Simulation summary

DFT-r2SCAN run on tetragonal FeSnOS (001) surface (P4/nmm, no. 129), top layer Sn, then S finished: vacuum work function = 3.72 eV
DFT-r2SCAN run on tetragonal La2Pd4P3 (001) surface (I-4m2, no. 119), top layer P, then La finished: vacuum work function = 4.46 eV
r2SCAN+rVV10 run on trigonal HgGeTe (0001) surface (P3m1, no. 156), top layer half a layer of Hg, then Te finished: vacuum work function = 4.84 eV
DFT-r2SCAN run on hexagonal YPtAs (10-10) surface (P63/mmc, no. 194), top layer 0.5 Y (out of 2 Y), then Pt (out of PtAs), As (out of PtAs), 1.5 Y (out of 2 Y) and PtAs finished: vacuum work function = 2.87 eV
DFT-r2SCAN run on cubic Ce3AlC (111) surface (Pm-3m, no. 221), top layer C, then Ce3Al finished: vacuum work function = 3.42 eV
DFT-r2SCAN run on Zr4Al3C6 (P63/mmc), (10-10) surface, ending in Zr2Al3C5 over Zr2Al3C5 finished: vacuum work function = 4.19 eV
DFT-r2SCAN run on Zr5Sn3B (P63/mcm), (0001) surface, ending in ZrB (out of Zr2B) over Zr3Sn3 finished: vacuum work function = 3.37 eV
DFT-r2SCAN run on orthorhombic CrB (001) surface, top layer CrB, then CrB finished: vacuum work function = 4.73 eV; vs measured: CrB (Cmcm): work function = 3 eV (thermionic emission)
DFT-r2SCAN run on hexagonal YbAgSi (0001) surface (P-62m, no. 189), top layer Ag3Si2, then Yb3Si finished: vacuum work function = 4.75 eV
DFT-r2SCAN run on orthorhombic Zr3NiPt2ZnAl2 (010) surface (Amm2, no. 38), top layer Pt, then Zr finished: vacuum work function = 4.43 eV
DFT-r2SCAN run on monoclinic La2RhGa (001) surface (P21/m, no. 11), top layer La, then Ga finished: vacuum work function = 2.43 eV
DFT-r2SCAN run on tetragonal HoTi2Ga4 (110) surface (I4/mmm, no. 139), top layer Ga, then 2 Ti finished: vacuum work function = 4.51 eV
DFT-r2SCAN run on rhombohedral Mn4Co3 (10-11) surface (R-3, no. 148), top layer Mn, then Mn and Co finished: vacuum work function = 4.01 eV
DFT-r2SCAN run on hexagonal ZrO (P-62m), (11-20) surface, ending in 3 Zr over O finished: vacuum work function = 3.78 eV
DFT-r2SCAN run on monoclinic IrGe2 (001) surface (C2/m, no. 12), top layer Ge, then Ir finished: vacuum work function = 4.95 eV
DFT-r2SCAN run on tetragonal TiMo5Si2 (001) surface (P-4m2, no. 115), top layer half a layer of Ti, then Mo2Si finished: vacuum work function = 3.93 eV
DFT-r2SCAN run on tetragonal CuMg6ZnO8 (101) surface (P4/mmm, no. 123), top layer half a layer of Mg2O2, then MgZnO2 finished: vacuum work function = 4.13 eV
DFT-r2SCAN run on Hf2Ni3Si4 (Cmce), (001) surface, ending in Si over Hf finished: vacuum work function = 4.31 eV
DFT-r2SCAN run on orthorhombic Fe3Pd2Pt (010) surface (Cmmm, no. 65), top layer FePd, then FePt finished: vacuum work function = 4.50 eV
DFT-r2SCAN run on orthorhombic BiTi8O7 (010) surface (Cmmm, no. 65), top layer 2 O, then 2 Ti finished: vacuum work function = 4.16 eV
r2SCAN+rVV10 run on HgSnS (P21/m), (100) surface, ending in Sn over 2 S finished: vacuum work function = 4.13 eV
DFT-r2SCAN run on trigonal Hf2NbC3 (10-12) surface (P-3m1, no. 164), top layer Hf2NbC3, then Hf2NbC3 finished: vacuum work function = 3.62 eV
DFT-r2SCAN run on beta-FeP4 (C2/c), (131) surface, ending in P over P and Fe finished: vacuum work function = 5.28 eV
DFT-r2SCAN run on orthorhombic NbFe6Al5 (011) surface (Immm, no. 71), top layer Al, then Fe, Al and Fe finished: vacuum work function = 4.21 eV